formula; space group; theory; density [g/cm³]; energy above competing phases [meV/atom]; states at Fermi level [per eV per atom]
NdCoOsSi2; #119; r²SCAN; 9.08; -5; 0.40